BaAg3Sn2 in C2/m, no. 12 by r²SCAN → interband ε2 (0.5 eV) 49, interband ε2 (0.75 eV) 27, interband ε2 (1 eV) 19, interband ε2 (1.25 eV) 18, interband ε2 (1.5 eV) 17, interband ε2 (2 eV) 15
C4H12O6P2 in P-1, no. 2 by r2SCAN+rVV10 → mean Bader charge (C) -0.35 e, mean Bader charge (H) 0.25 e, mean Bader charge (P) 3.66 e, mean Bader charge (O) -1.49 e
Y2ScAuN in P4/mmm by r²SCAN → interband ε2 (0.5 eV) 20, interband ε2 (0.75 eV) 21, interband ε2 (1 eV) 18, interband ε2 (1.25 eV) 16, interband ε2 (1.5 eV) 13, interband ε2 (2 eV) 13
Mn2Au3Al3 in P63/mcm by r²SCAN → quadrupole coupling size (Al) 11.6 MHz, highest NQR line (Al) 3.33 MHz
Rh2BiSb in P21/c, no. 14 by r²SCAN → quadrupole coupling size (Sb) 113 MHz, highest NQR line (Sb) 31.7 MHz
KPaVO5 in C2/c, no. 15 by r²SCAN → nearest neighbours (V–O) 1.78 Å, nearest neighbours (Pa–O) 2.12 Å, nearest neighbours (K–O) 2.59 Å
Ca4P6N12S in I-43m, no. 217 by r²SCAN → mean Bader charge (Ca) 1.56 e, mean Bader charge (P) 3.68 e, mean Bader charge (N) -2.24 e, mean Bader charge (S) -1.51 e
BaFe(PO4)2 in C2/m, no. 12 by r2SCAN+U → plasma frequency 1.02 eV, rms Fermi velocity 1.50 ×10⁵ m/s, resistivity times mean free path 74.9 ×10⁻¹⁶ Ω m², lowest plasma frequency 0.36 eV, highest plasma frequency 1.24 eV, resistivity times mean free path along best axis 52.6 ×10⁻¹⁶ Ω m²